compound & space group & theory & V/N [Å^3/atom] \\
\hline
B2O6PtSr & R-3 & LDA & 11.0 \\
NiRu2Sn3 & Cmmm & LDA & 18.1 \\